Q: What does r²SCAN give for monoclinic CrYb2O6 (C2/c)?
A: The mean atomic volume is 11.8 Å3/atom.